a-InZnO (In:Zn = 1:1), O atom (bonded to 2 In and 2 Zn; 3.40 Å from the defect) at an O vacancy (charge 0; the missing O was bonded to 1 In and 3 Zn; nearest metals In at 1.5 Å, Zn at 1.9 Å, Zn at 2.2 Å, Zn at 2.9 Å and Zn at 3.3 Å)
functional: DFT-r2SCAN
remark: not checked against measurements; a learned potential made the glass; with the core hole its sign may differ
initial-state O 1s binding-energy shift (relative to its element's mean in the defect-free film): 0.05 eV
initial-state O 1s binding-energy shift (relative to the same atom without the defect): -0.26 eV

a-InZnO (In:Zn = 5:1), O atom (bonded to 3 In; to 4 In without the defect; 2.33 Å from the defect) at an O vacancy (charge +2; the missing O was bonded to 4 In; nearest metals In at 2.2 Å, In at 2.2 Å, In at 2.4 Å, In at 2.4 Å and In at 3.0 Å)
functional: DFT-r2SCAN
remark: not checked against measurements; a learned potential made the glass; without the cell's charged background, about 0.2 eV higher per unit of positive charge; with the core hole its sign may differ
initial-state O 1s binding-energy shift (relative to its element's mean in the defect-free film): -0.01 eV
initial-state O 1s binding-energy shift (relative to the same atom without the defect): 0.26 eV

a-InGaO (In:Ga = 2:1), O atom (bonded to 2 In and 2 Ga; 2.58 Å from the defect) at an O vacancy (charge 0; the missing O was bonded to 1 In and 2 Ga; nearest metals Ga at 1.5 Å, In at 2.1 Å, Ga at 2.1 Å, In at 3.0 Å and In at 3.5 Å)
functional: DFT-r2SCAN
remark: not checked against measurements; a learned potential made the glass; with the core hole its sign may differ
initial-state O 1s binding-energy shift (relative to its element's mean in the defect-free film): 0.55 eV
initial-state O 1s binding-energy shift (relative to the same atom without the defect): 0.21 eV

InGaZnO4 quenched into the amorphous state at 3 K ps⁻¹, O atom (of a hydroxyl; neighbours Ga at 1.83 Å (which has 4 O), Zn at 1.97 Å (5 O); H at 1.002 Å; 1.0 Å from the defect) at interstitial H (charge -1; as a hydroxyl; nearest metals Ga at 2.4 Å, Zn at 2.4 Å, In at 2.5 Å, In at 2.8 Å and Ga at 3.3 Å)
functional: DFT-r2SCAN
remark: not checked against measurements; a learned potential made the glass; it may ionize in a larger cell; metals trap two of the electrons, and in HSE06 such forms are almost never as stable as charge +1; includes a lasting rearrangement of the glass; without the cell's charged background, about 0.2 eV higher per unit of positive charge; with the core hole its sign may differ
initial-state O 1s binding-energy shift (relative to its element's mean in the defect-free film): 0.61 eV
initial-state O 1s binding-energy shift (relative to the same atom without the defect): 0.34 eV

amorphous Ga-Zn oxide (Ga:Zn = 1:2), O atom (bonded to 2 Ga and 1 Zn; 3.40 Å from the defect) at an O vacancy (charge +2; the missing O was bonded to 1 Ga and 3 Zn; nearest metals Zn at 2.5 Å, Zn at 2.7 Å, Zn at 2.8 Å, Zn at 2.9 Å and Ga at 3.0 Å)
functional: DFT-r2SCAN
remark: not checked against measurements; a learned potential made the glass; includes a lasting rearrangement of the glass; without the cell's charged background, about 0.2 eV higher per unit of positive charge; with the core hole its sign may differ
initial-state O 1s binding-energy shift (relative to its element's mean in the defect-free film): -0.36 eV
initial-state O 1s binding-energy shift (relative to the same atom without the defect): -0.46 eV

a-InZnO (In:Zn = 1:5), O atom (bonded to 4 Zn; 3.33 Å from the defect) at an O vacancy with one H 2.6 Å away (charge +1; as H on metal; the missing O was bonded to 1 In and 3 Zn; the metals nearest to the vacant site are Zn at 2.4 Å, Zn at 2.6 Å, Zn at 2.7 Å, In at 2.9 Å and Zn at 3.1 Å)
functional: DFT-r2SCAN
remark: not checked against measurements; a learned potential made the glass; includes a lasting rearrangement of the glass; without the cell's charged background, about 0.2 eV higher per unit of positive charge; with the core hole its sign may differ
initial-state O 1s binding-energy shift (relative to its element's mean in the defect-free film): 0.91 eV
initial-state O 1s binding-energy shift (relative to the same atom without the defect): 0.36 eV

a-InGaO (In:Ga = 1:1), O atom (bonded to 3 Ga; to 1 In and 2 Ga without the defect; 2.65 Å from the defect) at interstitial H (charge -1; as H on metal; nearest metals In at 1.7 Å, Ga at 2.7 Å, In at 2.8 Å, Ga at 2.8 Å and Ga at 3.4 Å)
functional: DFT-r2SCAN
remark: not checked against measurements; a learned potential made the glass; usually not the lowest form at this charge; without the cell's charged background, about 0.2 eV higher per unit of positive charge; with the core hole its sign may differ
initial-state O 1s binding-energy shift (relative to its element's mean in the defect-free film): 0.06 eV
initial-state O 1s binding-energy shift (relative to the same atom without the defect): -0.09 eV

a-InZnO (In:Zn = 2:1), O atom (bonded to 4 In; 3.50 Å from the defect) at interstitial H (charge -1; as H on metal; nearest metals Zn at 1.7 Å, In at 1.9 Å, Zn at 2.8 Å, Zn at 3.0 Å and Zn at 3.4 Å)
functional: DFT-r2SCAN
remark: not checked against measurements; a learned potential made the glass; usually not the lowest form at this charge; includes a lasting rearrangement of the glass; without the cell's charged background, about 0.2 eV higher per unit of positive charge; with the core hole its sign may differ
initial-state O 1s binding-energy shift (relative to its element's mean in the defect-free film): 0.35 eV
initial-state O 1s binding-energy shift (relative to the same atom without the defect): -0.22 eV

amorphous In-Ga-Zn-O (In:Ga:Zn = 1:2:1), O atom (bonded to 3 Ga; 2.94 Å from the defect) at an O vacancy with one H 2.4 Å away (charge -1; as H on metal; the missing O was bonded to 3 Ga; the metals nearest to the vacant site are Ga at 1.4 Å, Zn at 2.0 Å, Ga at 2.3 Å, Zn at 3.0 Å and Ga at 3.2 Å)
functional: DFT-r2SCAN
remark: not checked against measurements; a learned potential made the glass; metals trap two of the electrons, and in HSE06 such forms are almost never as stable as charge +1; without the cell's charged background, about 0.2 eV higher per unit of positive charge; with the core hole its sign may differ
initial-state O 1s binding-energy shift (relative to its element's mean in the defect-free film): 0.28 eV
initial-state O 1s binding-energy shift (relative to the same atom without the defect): 0.31 eV

amorphous In-Ga-Zn-O (In:Ga:Zn = 1:4:1), O atom (bonded to 1 In and 2 Ga; 3.17 Å from the defect) at an O vacancy (charge +2; the missing O was bonded to 1 In and 2 Ga; nearest metals In at 1.8 Å, Ga at 2.2 Å, Ga at 2.5 Å, In at 3.2 Å and Ga at 3.5 Å)
functional: DFT-r2SCAN
remark: not checked against measurements; a learned potential made the glass; includes a lasting rearrangement of the glass; without the cell's charged background, about 0.2 eV higher per unit of positive charge; with the core hole its sign may differ
initial-state O 1s binding-energy shift (relative to its element's mean in the defect-free film): 0.35 eV
initial-state O 1s binding-energy shift (relative to the same atom without the defect): 0.20 eV

a-InGaO (In:Ga = 1:2), O atom (bonded to 3 Ga; 3.56 Å from the defect) at interstitial H (charge -1; as H on metal; nearest metals In at 1.9 Å, In at 2.0 Å, Ga at 3.2 Å, Ga at 3.2 Å and In at 3.5 Å)
functional: DFT-r2SCAN
remark: not checked against measurements; a learned potential made the glass; usually not the lowest form at this charge; includes a lasting rearrangement of the glass; without the cell's charged background, about 0.2 eV higher per unit of positive charge; with the core hole its sign may differ
initial-state O 1s binding-energy shift (relative to its element's mean in the defect-free film): -0.40 eV
initial-state O 1s binding-energy shift (relative to the same atom without the defect): 0.02 eV

a-GaZnO (Ga:Zn = 1:5), O atom (bonded to 4 Zn; 3.08 Å from the defect) at an O vacancy (charge 0; the missing O was bonded to 4 Zn; nearest metals Zn at 1.5 Å, Zn at 1.7 Å, Zn at 2.4 Å, Zn at 2.9 Å and Zn at 3.0 Å)
functional: DFT-r2SCAN
remark: not checked against measurements; a learned potential made the glass; includes a lasting rearrangement of the glass; with the core hole its sign may differ
initial-state O 1s binding-energy shift (relative to its element's mean in the defect-free film): 0.22 eV
initial-state O 1s binding-energy shift (relative to the same atom without the defect): 0.23 eV

amorphous In-Ga-Zn-O (In:Ga:Zn = 1:3:2), O atom (bonded to 2 Ga and 2 Zn; 3.11 Å from the defect) at an O vacancy (charge 0; the missing O was bonded to 2 Ga and 1 Zn; nearest metals Ga at 1.5 Å, Ga at 1.6 Å, Zn at 1.9 Å, Ga at 3.5 Å and Zn at 3.5 Å)
functional: DFT-r2SCAN
remark: not checked against measurements; a learned potential made the glass; with the core hole its sign may differ
initial-state O 1s binding-energy shift (relative to its element's mean in the defect-free film): 0.37 eV
initial-state O 1s binding-energy shift (relative to the same atom without the defect): -0.09 eV

amorphous In-Ga-Zn-O (In:Ga:Zn = 3:1:1), O atom (bonded to 4 In; 2.64 Å from the defect) at interstitial H (charge -1; as H on metal; nearest metals In at 1.7 Å, Ga at 2.4 Å, Ga at 2.9 Å, In at 2.9 Å and In at 3.2 Å)
functional: DFT-r2SCAN
remark: not checked against measurements; a learned potential made the glass; usually not the lowest form at this charge; without the cell's charged background, about 0.2 eV higher per unit of positive charge; with the core hole its sign may differ
initial-state O 1s binding-energy shift (relative to its element's mean in the defect-free film): -0.57 eV
initial-state O 1s binding-energy shift (relative to the same atom without the defect): -0.46 eV

a-GaZnO (Ga:Zn = 1:1), O atom (bonded to 1 Ga and 2 Zn; 2.60 Å from the defect) at interstitial H (charge -1; as a hydroxyl; nearest metals Zn at 2.2 Å, Zn at 2.5 Å, Ga at 2.7 Å, Ga at 2.8 Å and Ga at 3.0 Å)
functional: DFT-r2SCAN
remark: not checked against measurements; a learned potential made the glass; metals trap two of the electrons; without the cell's charged background, about 0.2 eV higher per unit of positive charge; with the core hole its sign may differ
initial-state O 1s binding-energy shift (relative to its element's mean in the defect-free film): -0.56 eV
initial-state O 1s binding-energy shift (relative to the same atom without the defect): -0.38 eV

amorphous In-Ga-Zn oxide (In:Ga:Zn = 5:1:3), O atom (bonded to 3 In and 1 Zn; 2.50 Å from the defect) at interstitial H (charge +1; as a hydroxyl; nearest metals In at 2.6 Å, In at 2.6 Å, In at 2.7 Å, In at 2.7 Å and In at 2.8 Å)
functional: DFT-r2SCAN
remark: not checked against measurements; a learned potential made the glass; without the cell's charged background, about 0.2 eV higher per unit of positive charge; with the core hole its sign may differ
initial-state O 1s binding-energy shift (relative to its element's mean in the defect-free film): 0.31 eV
initial-state O 1s binding-energy shift (relative to the same atom without the defect): 0.02 eV